First-principles data

Task: estimate the r2SCAN meta-GGA result for Nd<sub>2</sub>ThPt<sub>2</sub> (space group C2/m) (remark: 4f moments left out).
Answer: net moment 0.1 μB per atom

Task: estimate the r2SCAN meta-GGA result for CsSc<sub>4</sub>GeS<sub>4</sub> (space group R-3m).
Answer: net moment 0.0 μB per atom

Q: What does r²SCAN+rVV10 give for YTeBr (space group Pnma)?
A: The net moment is 0.0 μB per atom.

Task: estimate the r2SCAN meta-GGA result for W4Si8N16F (space group P63/mmc).
Answer: net moment 0.0 μB per atom

Task: estimate the PBE0 result for ScAl<sub>3</sub>O<sub>6</sub> (space group Pna2<sub>1</sub>).
Answer: net moment 0.0 μB per atom

Q: What does r²SCAN+rVV10 give for Cu<sub>2</sub>HfTe<sub>4</sub> (space group R-3m)?
A: The net moment is 0.0 μB per atom.

Task: estimate the r2SCAN meta-GGA result for NbAu<sub>2</sub> (space group I4/mmm).
Answer: net moment 0.0 μB per atom

Task: estimate the r2SCAN meta-GGA result for Pd3GeSi2 (space group P21/c).
Answer: net moment 0.0 μB per atom